Computed values

With HSE06, we obtain for CaGe in Cmcm, No. 63 (remark: doubtful) an average band velocity magnitude at E<sub>F</sub> of 4.170 10⁵ m/s.
Calculations on Sr<sub>2</sub>Ag in I4/mmm, No. 139 (in the Ba<sub>2</sub>Ag lattice) with HSE06 yield an average band velocity magnitude at E<sub>F</sub> of 5.102 10⁵ m/s.
With LAK, we obtain for NiAs-type scandium monotelluride (remark: doubtful) an average band velocity magnitude at E<sub>F</sub> of 3.092 10⁵ m/s.
With PBEsol+D3(BJ), we obtain for In<sub>2</sub>SnPb in I-4m2, No. 119 (uniaxial ε_[010] = +2%, ε<sub>⊥</sub> = 0) (remark: doubtful) an average band velocity magnitude at E<sub>F</sub> of 9.569 10⁵ m/s.
Calculations on HfAu in P4/nmm, No. 129 (in the TaAu lattice) with r2SCAN (remark: doubtful) yield an average band velocity magnitude at E<sub>F</sub> of 4.471 10⁵ m/s.
Calculations on W2RuNi in Pmm2 (+2% uniaxial strain along [001]) with PBEsol yield an average band velocity magnitude at E<sub>F</sub> of 3.449 10⁵ m/s, an energy difference ΔE with respect to the unstrained lattice of 5.593 meV/atom and a σ (uniaxial, tension positive) of 6.564 GPa.
With r2SCAN+D3(BJ)-ATM+SOC, we obtain for PdInAgCu in P4mm, No. 99 (in the PdAuAgCu lattice) (remark: doubtful) an average band velocity magnitude at E<sub>F</sub> of 7.719 10⁵ m/s.
Calculations on WMoAl<sub>2</sub> in Pm, No. 6 with AM05 (remark: doubtful) yield an average band velocity magnitude at E<sub>F</sub> of 4.925 10⁵ m/s.
With HSE06, we obtain for ScAgSn<sub>2</sub> in P4/mmm, No. 123 (remark: doubtful) an average band velocity magnitude at E<sub>F</sub> of 7.083 10⁵ m/s.
With LDA, we obtain for ZrIr<sub>2</sub>In in P4/mmm, No. 123 (remark: doubtful) an average band velocity magnitude at E<sub>F</sub> of 5.522 10⁵ m/s.
Calculations on Pd<sub>3</sub>Cu in I4/mmm, No. 139 with r2SCAN+rVV10 yield an average band velocity magnitude at E<sub>F</sub> of 2.477 10⁵ m/s.
With r2SCAN, we obtain for Zr<sub>2</sub>TiAu in P4/mmm, No. 123 (under biaxial strain of +0.8% in the (100) plane) (remark: doubtful) an average band velocity magnitude at E<sub>F</sub> of 2.543 10⁵ m/s.
Calculations on InSn in P4/mmm, No. 123 with LDA (remark: doubtful) yield an average band velocity magnitude at E<sub>F</sub> of 12.23 10⁵ m/s.
With SCAN, we obtain for TaHfMoRh in P4mm, No. 99 (remark: doubtful) an average band velocity magnitude at E<sub>F</sub> of 3.458 10⁵ m/s.
With BEEF-vdW, we obtain for MgCd2Sn in P4/mmm (remark: doubtful) an average band velocity magnitude at E<sub>F</sub> of 10.76 10⁵ m/s.
With optB88-vdW, we obtain for InAlSb2 in P4/mmm (remark: doubtful) an average band velocity magnitude at E<sub>F</sub> of 7.999 10⁵ m/s.